When F trapped at a vacancy of C in CMo (space group P6̄m2) (6 Mo and 8 C around the fluorine atom) is calculated with r²SCAN, the lowest of the three local vibrational mode energies of F (host atoms fixed) is 44 meV, the second-lowest of the three local vibrational mode energies of F (host atoms fixed) is 44 meV and the highest F vibrational frequency ħω in the rigid-lattice approximation is 44 meV.

We ran r2SCAN on r2SCAN+rVV10 geometries on a C atom (bonded to 2 H and 2 C; one of 2 alike) of intact adsorbed (1,3-cyclohexadiene)(methylcyclopentadienyl)iridium on p(2×2)-O/Ir(111) (0.25 ML, fcc hollow) (surface coverage 0.98 nm⁻²) (remark: partly dissociated, with a bond stretched by over 18%; a bond of the surface opens) and found that its ground-state Bader charge of C is 0.07 e and its number of electrons gained by the adsorbate on core-hole formation from Bader analysis, which overestimates the charge transfer is 0.78.

When a surface O atom (bonded to 2 Hf, and to Si of the adsorbate; 0.1 Å above the adsorbate-free surface's top heavy atom) beside reacted SiMe3F (split into C3H9Si (on O) and F (on Hf)) on clean monoclinic HfO₂(1̄11) surface (surface coverage 0.76 nm⁻²) is calculated with r2SCAN on r2SCAN+rVV10 geometries (remark: other products may be lower), the ground-state Bader charge of O is -1.49 e and the QTAIM charge of O in the presence of the core hole, including the hole's charge is -0.88 e.

When an O atom (bonded to 3 Ga; 3.71 Å from the defect) at an O vacancy holding one H (charge -1; as H on metal; the missing O was bonded to 2 Ga and 1 Zn; nearest metals Ga at 1.3 Å, Ga at 1.7 Å, Zn at 2.1 Å, Ga at 3.0 Å and Ga at 3.5 Å) in amorphous In-Ga-Zn oxide (In:Ga:Zn = 1:4:1) is calculated with HSE06 on r2SCAN geometries (remark: such values missed their lab check; a learned potential made the glass; metals trap two of the electrons, and in HSE06 such forms are almost never as stable as charge +1), the C_Q(¹⁷O) is 5.35 MHz.